Calculated properties

Calculations on tungsten substituted for nickel at the coincidence-site-lattice (CSL) interface of NiAl(110) and Ru(0001) (area per solute 0.93 nm², surface cell ratio 8:15, relative rotation 30°, residual Ru strain -0.2% / -2.2%) with r2SCAN (remark: not checked against measurements; an idealized interface, with no sites tried inside the Ru; the conductor would break within itself first) yield a surface segregation energy of a substitutional solute from bulk NiAl onto the NiAl fracture surface (< 0 when bound) of -0.10 eV.